Calculated properties

PBE gives FeNiB2(010) surface (space group Pmn2_1, No. 31) (20.8 Å thick) (remark: doubtful) an average distance from each atom to its closest neighbor of 1.956 Å, a slab thickness between the outermost nuclei of 19.63 Å and a shortest interatomic distance d_min of 1.800 Å.
PBEsol gives Al2CTe(11-20) surface (space group R3m, No. 160) (16.3 Å thick) an average distance from each atom to its closest neighbor of 2.104 Å, a slab thickness between the outermost nuclei of 17.17 Å and a shortest interatomic distance d_min of 1.871 Å.
PBEsol gives the (11-20) surface of ZnCdSe2 (space group R3m) (8.3 Å film) an average distance from each atom to its closest neighbor of 2.454 Å, a slab thickness between the outermost nuclei of 6.943 Å and a shortest interatomic distance d_min of 2.386 Å.
r2SCAN gives Cd3Se2S(010) surface (space group Cmc2_1, No. 36) (3.7 Å thick) an average distance from each atom to its closest neighbor of 2.510 Å, a slab thickness between the outermost nuclei of 2.010 Å and a shortest interatomic distance d_min of 2.466 Å.
PBEsol gives ReCoB(100) surface (space group Pnma, No. 62) (8.3 Å thick) an average distance from each atom to its closest neighbor of 2.123 Å, a slab thickness between the outermost nuclei of 7.672 Å and a shortest interatomic distance d_min of 1.975 Å.
r2SCAN+D3(BJ) predicts that a sheet of BiSb5Se2Te7 (space group Cm, No. 8) (1-layer) has an average distance from each atom to its closest neighbor of 2.956 Å, a height difference Δz between the highest and lowest atoms of 7.503 Å, a unit cell dimension a of 4.225 Å and a lattice parameter b of 21.99 Å.
PBEsol predicts that the (001) surface of B20 NiSi (space group P213) (8.9 Å film) has an average distance from each atom to its closest neighbor of 2.308 Å, a slab thickness between the outermost nuclei of 7.632 Å and a shortest interatomic distance d_min of 2.252 Å.
PBE predicts that Li3In(100) surface (space group I4/mmm, No. 139) (4.2 Å thick) has an average distance from each atom to its closest neighbor of 2.840 Å, a slab thickness between the outermost nuclei of 3.042 Å and a shortest interatomic distance d_min of 2.806 Å.
PBEsol gives a sheet of Sn3Se5S an average distance from each atom to its closest neighbor of 2.653 Å, a height difference Δz between the highest and lowest atoms of 3.191 Å, a unit cell dimension a of 6.542 Å, an average distance d_avg from Se to the 3 nearest atoms of 2.706 Å and an average distance d_avg from S to the 3 nearest atoms of 2.592 Å.
PBEsol predicts that RbAu4In2(101) surface (space group I4/mcm, No. 140) (15.1 Å thick) has an average distance from each atom to its closest neighbor of 2.826 Å, a slab thickness between the outermost nuclei of 14.15 Å and a shortest interatomic distance d_min of 2.683 Å.
PBE predicts that Ga2AlP3(010) surface (space group Imm2, No. 44) (11.7 Å thick) has an average distance from each atom to its closest neighbor of 2.361 Å, a slab thickness between the outermost nuclei of 10.12 Å and a shortest interatomic distance d_min of 2.342 Å.
PBE+D3(BJ) gives a sheet of InGaSe2 (space group R3m, No. 160) (1-layer) an average distance from each atom to its closest neighbor of 2.573 Å, a height difference Δz between the highest and lowest atoms of 5.133 Å and a unit cell dimension a of 3.891 Å.
PBE predicts that InGaAl2N4(11-20) surface (space group P3m1, No. 156) (6.5 Å thick) has an average distance from each atom to its closest neighbor of 1.887 Å, a slab thickness between the outermost nuclei of 5.443 Å and a shortest interatomic distance d_min of 1.784 Å.
PBEsol predicts that Cr3Fe4(100) surface (space group C2/m, No. 12) (12.4 Å thick) (remark: doubtful) has an average distance from each atom to its closest neighbor of 2.364 Å, a slab thickness between the outermost nuclei of 11.90 Å and a shortest interatomic distance d_min of 2.293 Å.
PBE predicts that a (100) film of TaMo (around 10 angstroms thick, outermost tantalum swapped out for tungsten) has an average distance from each atom to its closest neighbor of 2.671 Å, a height difference Δz between the highest and lowest atoms of 7.709 Å and a shortest interatomic distance between a substituted site and the remainder of the film of 2.607 Å.
PBE predicts that InAlN2(11-20) surface (space group P3m1, No. 156) (6.7 Å thick) has an average distance from each atom to its closest neighbor of 1.918 Å, a slab thickness between the outermost nuclei of 5.359 Å and a shortest interatomic distance d_min of 1.822 Å.
PBE gives the (100) surface of HfZrO4 (space group I-4m2) (4.0 Å film) an average distance from each atom to its closest neighbor of 1.985 Å, a slab thickness between the outermost nuclei of 2.458 Å and a shortest interatomic distance d_min of 1.930 Å.
PBEsol predicts that the (010) surface of AlInGa4As6 (space group Cm) (18.2 Å film) has an average distance from each atom to its closest neighbor of 2.454 Å, a slab thickness between the outermost nuclei of 17.03 Å and a shortest interatomic distance d_min of 2.417 Å.
PBEsol predicts that Ga2NAs(11-20) surface (space group R3m, No. 160) (3.6 Å thick) has an average distance from each atom to its closest neighbor of 2.007 Å, a slab thickness between the outermost nuclei of 2.723 Å and a shortest interatomic distance d_min of 1.851 Å.
PBE predicts that PbCdTe2(10-10) surface (space group R-3m, No. 166) (5.2 Å thick) has an average distance from each atom to its closest neighbor of 2.906 Å, a slab thickness between the outermost nuclei of 4.683 Å and a shortest interatomic distance d_min of 2.789 Å.
PBEsol predicts that SrCa3O4(11-20) surface (space group R-3m, No. 166) (6.9 Å thick) has an average distance from each atom to its closest neighbor of 2.238 Å, a slab thickness between the outermost nuclei of 5.387 Å and a shortest interatomic distance d_min of 2.206 Å.
PBE gives Al2SeS(100) surface (space group Pmn2_1, No. 31) (5.6 Å thick) an average distance from each atom to its closest neighbor of 2.275 Å, a slab thickness between the outermost nuclei of 4.361 Å and a shortest interatomic distance d_min of 2.169 Å.
r2SCAN predicts that In3AsSb2(010) surface (space group Imm2, No. 44) (13.5 Å thick) has an average distance from each atom to its closest neighbor of 2.711 Å, a slab thickness between the outermost nuclei of 11.90 Å and a shortest interatomic distance d_min of 2.624 Å.
r2SCAN predicts that wurtzite InP(11-20) surface (8.4 Å thick) has an average distance from each atom to its closest neighbor of 2.518 Å, a slab thickness between the outermost nuclei of 6.665 Å and a shortest interatomic distance d_min of 2.495 Å.
PBE predicts that a (11-20) film of Al4P2S3 (about 8 Å thick, orientation given in the ordered crystal's axes, with tellurium in place of the outermost sulfur) has an average distance from each atom to its closest neighbor of 2.418 Å, a height difference Δz between the highest and lowest atoms of 11.63 Å and a shortest interatomic distance between a substituted site and the remainder of the film of 2.867 Å.
LDA gives InN(11-20) surface (3.5 Å thick) an average distance from each atom to its closest neighbor of 2.029 Å, a slab thickness between the outermost nuclei of 1.793 Å and a shortest interatomic distance d_min of 2.029 Å.
r2SCAN gives InGaAlAs3(11-20) surface (space group P3m1, No. 156) (8.2 Å thick) an average distance from each atom to its closest neighbor of 2.467 Å, a slab thickness between the outermost nuclei of 7.077 Å and a shortest interatomic distance d_min of 2.419 Å.
r2SCAN predicts that Sc4AlGaN6(010) surface (space group C2/m, No. 12) (9.2 Å thick) has an average distance from each atom to its closest neighbor of 2.053 Å, a slab thickness between the outermost nuclei of 7.425 Å and a shortest interatomic distance d_min of 1.970 Å.
PBEsol gives a (001) film of RbBr (around 10 angstroms thick, outermost rubidium swapped out for potassium) an average distance from each atom to its closest neighbor of 3.316 Å, a height difference Δz between the highest and lowest atoms of 6.742 Å and a shortest interatomic distance between a substituted site and the remainder of the film of 3.261 Å.
rev-vdW-DF2 gives a sheet of Pb3SnO4 (space group Pm, No. 6) (1-layer) an average distance from each atom to its closest neighbor of 2.206 Å, a height difference Δz between the highest and lowest atoms of 2.784 Å, a unit cell dimension a of 4.679 Å and a lattice parameter b of 5.589 Å.
PBEsol predicts that the (100) surface of orthorhombic MgGeN2 (space group Pna21) (5.5 Å film) has an average distance from each atom to its closest neighbor of 1.827 Å, a slab thickness between the outermost nuclei of 3.755 Å and a shortest interatomic distance d_min of 1.766 Å.
PBE predicts that InAlPAs(11-20) surface (space group P3m1, No. 156) (8.2 Å thick) has an average distance from each atom to its closest neighbor of 2.445 Å, a slab thickness between the outermost nuclei of 7.092 Å and a shortest interatomic distance d_min of 2.338 Å.